First-principles data

When Sc6ZnHgN2 (R32) is calculated with DFT-PBEsol, the average volume per atom is 16.7 A^3/atom.